Calculated properties

Bi4AlB11S24 (space group P1) by r²SCAN+rVV10 -> magnetization M 0.00 μ_B/atom
sodium niobate (space group R3m) by r²SCAN+rVV10 -> magnetization M 0.00 μ_B/atom
Ca4Pt3 (space group P4/mmm) by r²SCAN -> magnetization M 0.00 μ_B/atom
Ca2ZnWN4 (space group I-4) by r²SCAN -> magnetization M 0.00 μ_B/atom
AgHg2NbF6 (space group P-31m) by vdW-DF3-opt2 -> magnetization M 0.00 μ_B/atom
CaRh2Si2 (space group I4/mmm) by r²SCAN+rVV10 -> magnetization M 0.00 μ_B/atom
CuSiPS (space group Pca21) by r²SCAN -> magnetization M 0.00 μ_B/atom
KNaAs2H4 (space group C2/c) by r²SCAN+rVV10 -> magnetization M 0.00 μ_B/atom
TbHgPb (space group P63mc) by r²SCAN (remark: 4f moments left out) -> magnetization M 0.00 μ_B/atom
tetragonal lanthanum oxychloride by r²SCAN+D4 -> magnetization M 0.00 μ_B/atom
Sc2SbTe (space group P63/mmc) by r²SCAN+rVV10 -> magnetization M 0.00 μ_B/atom
Ti2SbN (space group P63/mmc) by r²SCAN -> magnetization M 0.00 μ_B/atom
WMo3Se2S6 (space group P-6m2) by r²SCAN+D4 -> magnetization M 0.00 μ_B/atom
ZnBe4S5 (space group Cm) by HSE06 -> magnetization M 0.00 μ_B/atom
lithium gallium hydride (space group Cmcm) by PBEsol -> magnetization M 0.00 μ_B/atom
K2SiH2F4 (space group Imm2) by r²SCAN+rVV10 -> magnetization M 0.00 μ_B/atom
Th2AsS (space group P63/mmc) by r²SCAN -> magnetization M 0.00 μ_B/atom
Li(H2Se)(SeH) (space group C2/m) by r²SCAN+rVV10 -> magnetization M 0.00 μ_B/atom
LiYAsH (space group P-6m2) by r²SCAN -> magnetization M 0.00 μ_B/atom
CoO2H (space group R-3m) by r²SCAN+U -> magnetization M 0.00 μ_B/atom
ordered GeSb0.5P1.5 (space group Pnma) by r²SCANh -> magnetization M 0.00 μ_B/atom
K2Sr(CO3)2 (space group R-3m) by r²SCAN -> magnetization M 0.00 μ_B/atom
AgAsOF4 (space group I-4) by r²SCAN+rVV10 -> magnetization M 0.00 μ_B/atom
SrPbAlNbO6 (space group F-43m) by r²SCAN -> magnetization M 0.00 μ_B/atom